compound  space group  case  method  remark  result  experimental value
Al2AsSb  P-4m2  -  PBE  -  hole effective mass m_h* harmonically averaged over directions 0.190 m_0  -
monoclinic Ge2 Ni1 Pd1  P2_1/m  -  PBE  -  cell length a 5.606 Å; unit-cell parameter b 3.557 Å; unit-cell edge length c 6.099 Å; volumetric mass density 8.475 g/cm^3; average nearest-neighbour interatomic distance 2.420 Å; angle β between the conventional lattice vectors a and c 90.28 degrees  -
L12 Pt3Fe  Pm-3m  -  PBE  not the ground state  C44 98.59 GPa; maximum local spin moment 3.246 μB; polycrystalline shear wave velocity 2.124 km s⁻¹; Θ_D (elastic) 288.4 K  ordered moment 3.3 μB (Cu3Au type, for Fe, atomically ordered, neutron diffraction)
rock-salt ZrN  Fm-3m  -  MACE-MPA-0 (machine-learned potential)  -  longitudinal wave speed c_L in a polycrystal 7.666 km s⁻¹; polycrystalline shear wave velocity 4.220 km s⁻¹; Θ_D (elastic) 607.5 K  Debye temperature 515 K (calorimetric)
tetragonal Bi1 Cs1 La1  I4/mmm  -  MACE-MPA-0 (machine-learned potential)  -  volume 46.7 A^3/atom  -
hexagonal Mo3 N7 W4  P-6m2  ε_biax = -1.2% in the (11-20) plane  CHGNet 0.3.0 (machine-learned potential)  -  volume 10.3 A^3/atom  -
hexagonal C2 Hf1 Si1  P6_3mc  external pressure of 7.5 GPa  PBEsol  -  min. optical phonon freq. at Γ (imag. as negative) 36.72 cm^-1  -
trigonal Co8 Fe1 Ni1  P3m1  -  EAM (force field)  -  volume 11.1 A^3/atom  -
rhombohedral Ga2 Ge3 Te6  R3m  ε_biax = +3% in the (0001) plane  LDA  -  theoretical E_g 0.00 eV  -
rhombohedral In2 P1 Sb1  R3m  external pressure of 8 GPa  PBEsol  -  density of states within about 0.2 eV of the Fermi energy 0.035 states/eV per atom  -
tetragonal Bi2 Ge1 Se2 Te2  I-4m2  -  PBEsol  -  volumetric mass density 7.129 g/cm^3; average nearest-neighbour interatomic distance 2.916 Å; cell length a 5.938 Å; unit-cell edge length c 11.94 Å; avg. NN distance at the Bi site (6 neighbors) 2.983 Å  -
trigonal Nb2 S1 Se3  P3m1  -  vdW-DF-C09  -  density of states within about 0.2 eV of the Fermi energy 0.886 states/eV per atom  -